First-principles data

Task: estimate the TM result for a (11-20)-oriented TaWN surface (P3m1) (d_slab = 7.6 Å) (remark: doubtful: it includes the strain energy of another functional's geometry).
Answer: surface energy per unit area 2.77 J m-2

Q: What does HSE06 give for a (110)-oriented Sr3YZn4 surface (P4/mmm) (d_slab = 7.9 Å)?
A: The WF is 2.98 eV.

Q: What does BLYP give for a (11-20)-oriented Ge5SSe3Te surface (R3m) (d_slab = 5.9 Å)?
A: The ionization energy is 4.84 eV.

Task: estimate the r²SCAN result for a (110)-oriented MgPd2Sb surface (Fm-3m) (d_slab = 4.6 Å).
Answer: ⟨d_NN⟩ 2.686 Å, distance between the top and bottom atomic planes of the slab 2.475 Å and minimum atomic pair distance r_min 2.684 Å

Task: estimate the r2SCAN+D3(BJ) result for HfZrCl8 (P2) (remark: doubtful).
Answer: hole effective mass (harmonic mean over directions) 1.944 m_0

Task: estimate the HSE12+SOC result for Lu2HfIn5 (Cmmm).
Answer: mean atomic volume 23.5 Å3/atom

Task: estimate the HSE06 result for a Mn atom occupying a Mg lattice site (Mn_Mg) (next to 4 Ir, 4 Mg and 3 Si) in Mg3Ir2ZnSi2 (P3m1) (1/12 substitution).
Answer: electronic DOS in a window of about ±0.4 eV centered on the Fermi energy 0.210 states/eV per atom, spin polarization near the Fermi level 9.97 %, total spin magnetic moment of the cell 4.38 μB and largest atomic spin magnetic moment 4.401 μB

Q: What does HSE06 give for MgZr2Sn (I4/mmm)?
A: The electronic DOS in a window of about ±0.2 eV centered on the Fermi energy is 0.457 states/eV per atom and the average band velocity magnitude at E_F is 5.575 10⁵ m/s.

Q: What does PBEsol give for a Te atom occupying a Ge lattice site (Te_Ge) in GeCu2O4 (Fddd) (1/4 substitution) (remark: not the ground state)?
A: The electronic DOS in a window of about ±0.4 eV centered on the Fermi energy is 0.302 states/eV per atom, the spin polarization near the Fermi level is -20.51 %, the total spin magnetic moment of the cell is 3.905 μB and the largest atomic spin magnetic moment is 0.555 μB.

Task: estimate the PBEsol result for a (10-10)-oriented Ru2Rh surface (P-3m1) (d_slab = 9.3 Å).
Answer: electronic DOS in a window of about ±0.2 eV centered on the Fermi energy 1.423 states/eV per atom

Q: What does HSE06 give for Ti2TaSi6 (C222)?
A: The computed bandgap is 0.00 eV.

Task: estimate the BEEF-vdW result for Y3Sc2SiTe5 (C2/m).
Answer: electronic DOS in a window of about ±0.4 eV centered on the Fermi energy 0.322 states/eV per atom

Q: What does r²SCAN give for the (100) surface of Cs2SnBr4I2 (I4/mmm) (7.9 Å film)?
A: The surface energy per unit area is 0.09 J m-2.

Task: estimate the HSE06 result for ScMn3S4 (Pm-3m) (remark: not the ground state).
Answer: electronic DOS in a window of about ±0.4 eV centered on the Fermi energy 0.141 states/eV per atom, spin polarization near the Fermi level -91.53 % and largest atomic spin magnetic moment 4.475 μB

Q: What does r²SCAN give for a Cl atom occupying a B lattice site (Cl_B) in alpha-molybdenum diboride (1/16 substitution)?
A: The substitutional energy is 4.54 eV.

Task: estimate the HSE06 result for the (010) surface of Sc2IrCoGa4 (Amm2) (10.2 Å film).
Answer: electronic DOS in a window of about ±0.2 eV centered on the Fermi energy 0.553 states/eV per atom

Q: What does r²SCAN give for a Br atom occupying a S lattice site (Br_S) (next to 3 Ti) in TiMoS2Se2 (P3m1) (1/8 substitution)?
A: The electronic DOS in a window of about ±0.4 eV centered on the Fermi energy is 0.314 states/eV per atom.

Q: What does SOGGA give for a F atom occupying an O lattice site (F_O) (site 3 of 12) in Sr3LaTa2Fe2O12 (P1) (doped with 8.33% fluorine)?
A: The electronic DOS in a window of about ±0.4 eV centered on the Fermi energy is 0.307 states/eV per atom, the spin polarization near the Fermi level is -99.98 %, the total spin magnetic moment of the cell is 8 μB and the largest atomic spin magnetic moment is 3.596 μB.

Task: estimate the MGGAC result for MoVS3Se (Pmm2).
Answer: electronic DOS in a window of about ±0.4 eV centered on the Fermi energy 0.483 states/eV per atom

Q: What does HSE06+BSE give for a sheet of WMoS2Se2 (P2/m) (1 layer)?
A: The binding energy E_bind of the lowest momentum-direct exciton is 0.522 eV and the lowest bright exciton energy is 1.670 eV.

Task: estimate the r²SCAN result for a Si atom occupying a N lattice site (Si_N) (site 3 of 6) in In2Al2N3Sb (Pm) (1/12 substitution).
Answer: substitutional energy 3.10 eV

Q: What does r²SCAN give for OsRuRh8 (P2/m)?
A: The electronic DOS in a window of about ±0.4 eV centered on the Fermi energy is 1.158 states/eV per atom, the Voigt–Reuss–Hill shear modulus is 177.8 GPa, the Hill Young's modulus E_H is 445.4 GPa, the mixing enthalpy with respect to R-3m RuRh4 and R-3m OsRh4 is -1.919 meV per atom, the ν_VRH is 0.252 and the longitudinal sound speed in the polycrystalline material is 6.311 km/s.

In the lab, undoped ZnTe (phase not stated) shows a band gap of 2.26 eV (300 K, direct; zincblende and wurtzite not distinguished).
Q: What does MS0 give for Bi substituting for Zn in ZnTe (P6422) (1 in 12)?
A: The computed width of the largest electronic gap close to E_F is 0.657 eV and the computed occupied-unoccupied gap is 0.000 eV.

Q: What does SCAN+rVV10 give for a Se atom occupying a S lattice site (Se_S) (site 1 of 2) in Bi2S3O12 (C2/c) (1/6 substitution)?
A: The computed width of the largest electronic gap close to E_F is 4.371 eV and the computed occupied-unoccupied gap is 4.371 eV.

Q: What does vdW-DF2 give for a Mn atom occupying a Nb lattice site (Mn_Nb) (6-fold site) in Nb3Si2 (P4/mbm) (1/18 substitution)?
A: The electronic DOS in a window of about ±0.4 eV centered on the Fermi energy is 0.590 states/eV per atom, the spin polarization near the Fermi level is -0.44 %, the total spin magnetic moment of the cell is 3.357 μB and the largest atomic spin magnetic moment is 2.833 μB.

Q: What does HSE06 give for TiPt2Ga (Pmmn)?
A: The electronic DOS in a window of about ±0.4 eV centered on the Fermi energy is 0.402 states/eV per atom.

Q: What does r²SCAN give for a Pt atom occupying a Zn lattice site (Pt_Zn) in Cu2ZnGeTe4 (I-4) (1/4 substitution)?
A: The unit-cell parameter a is 6.001 Å, the c lattice constant is 12.02 Å, the ⟨d⟩ from the doped site to its 4 NNs is 2.592 Å and the change in cell volume per atom is -0.458 %.

Task: estimate the MACE-MPA-0 (machine-learned potential) result for a neutral S-on-Se antisite defect (S_Se) (site 2 of 4) in Mg3Cd3S2Se4 (Cm) (36-atom cell, μ_i = μ_i(pure element)).
Answer: defect formation enthalpy ΔH_f -0.19 eV

Q: What does HSE06 give for a Sb atom occupying a Nb lattice site (Sb_Nb) in K3ZrNb2O9 (P-3m1) (1/6 substitution)?
A: The substitutional energy is 4.91 eV.

Q: What does PBEsol give for a neutral Pb vacancy defect (v_Pb) in PbHfO3 (lead hafnate) (R3m) (35-atom cell, μ_i = μ_i(pure element))?
A: The defect formation enthalpy ΔH_f is 4.59 eV.

Task: estimate the PBEsol+DMFT result for a Sb atom occupying a vanadium lattice site (Sb_V) in MoVTe4 (P-3m1) (1/6 substitution).
Answer: largest lasting magnetic moment of any d shell in the paramagnetic regime 1.113 μB and largest instantaneous d-shell moment m_inst 2.221 μB

Task: estimate the PBEsol result for the (101) surface of Pt5Zn4Ga (P4/mmm) (5.6 Å film).
Answer: ⟨d_NN⟩ 2.514 Å, distance between the top and bottom atomic planes of the slab 5.000 Å and minimum atomic pair distance r_min 2.463 Å